First-principles data

Mg4TiN4 (P-1), Al on Ti's site, in the growth that favours it most by r2SCAN with HSE06 band edges (remark: further charges may be stable) -> formation energy with Fermi level in mid gap 1.04 eV
GdKO2 (No. 166) by r2SCAN + SOC -> magnetic anisotropy constant 0.058 MJ/m³, magnetic anisotropy energy 0.024 meV per magnetic atom
AuRh2Mg3 (No. 65) by r²SCAN -> width of hyperbolic range 0.00 eV
ZrGeSeS3 (Cmc21) by r2SCAN+rVV10 -> rms displacement along one axis at 298 K (Zr) 0.085 Å, rms displacement along one axis at 298 K (Ge) 0.096 Å, rms displacement along one axis at 298 K (Se) 0.094 Å, rms displacement along one axis at 298 K (S) 0.104 Å
AuPdRbCl6 (No. 8), Au-197 Mossbauer data by r2SCAN+rVV10 -> quadrupole splitting (Au) 0.55 mm/s, field gradient Vzz (Au) 4.84 ×10²¹ V/m², field gradient's asymmetry (Au) 0.69
AuCr(SO4)2 (C2/m) by r2SCAN+U -> field gradient Vzz (Au) -24.0 ×10²¹ V/m², field gradient's asymmetry (Au) 0.11, quadrupole coupling size (Au) 317 MHz, highest NQR line (Au) 159 MHz
ZnCd2Se3 (No. 44), Zn vacancy by HSE06 (remark: further charges may be stable) -> transition level above valence band (0/-2) 0.66 eV, transition level below conduction band (0/-2) 1.05 eV
VMg3N3 (No. 63) by r2SCAN shifted to the HSE06 gap -> refractive index at 589 nm 2.88
MgSr2P2 (No. 36) by HSE06 + SOC -> undoped Seebeck coefficient (a, 900 K) -720 μV/K, undoped Seebeck coefficient (b, 900 K) -209 μV/K, undoped Seebeck coefficient (c, 900 K) -445 μV/K
NaAuP (C2/m) by r²SCAN -> field gradient Vzz (Au) -52.7 ×10²¹ V/m², field gradient's asymmetry (Au) 0.77
ZrP2Se6 (No. 146) by r2SCAN+rVV10 and r2SCAN -> electron polaron mass 1.6 m_e
Hf2MgO5 (No. 63), Hf on the Mg site, at the defect's most favorable μ limit by r2SCAN with HSE06 band edges -> formation energy with Fermi level in mid gap -2.28 eV
InHf2C MAX phase by r2SCAN + SOC (remark: The undoped crystal's own electrons and holes change the coefficient by 10 μV/K or more up to 10²¹ per cm³ at 300 K, up to 10²¹ at 600 K and up to 10²¹ at 900 K, and the second set's often at heavier doping and lower temperature too. Those values hang on the overlap, and on giving electrons and holes the same relaxation time. r2SCAN can close a real gap) -> undoped Seebeck coefficient with scattering by density of states (600 K) -4 μV/K, undoped Seebeck coefficient with scattering by density of states (900 K) -4 μV/K
Hf3Ru2Au (P4/mmm) by r²SCAN -> field gradient Vzz (Ru) 0.46 ×10²¹ V/m², quadrupole coupling size (Ru) 5.14 MHz, highest NQR line (Ru) 1.54 MHz, field gradient Vzz (Au) 1.44 ×10²¹ V/m², field gradient's asymmetry (Au) 0.00
CaGeS2 (No. 26) by r²SCAN -> rms displacement at 298 K (S, a) 0.092 Å, rms displacement at 298 K (S, b) 0.103 Å, rms displacement at 298 K (S, c) 0.098 Å
WS2 monolayer/a-TiO2 interface by r²SCAN (remark: a learned potential made the glass; this method failed its lab check) -> insulator density 3.211 g/cm³, insulator's optical permittivity 4.547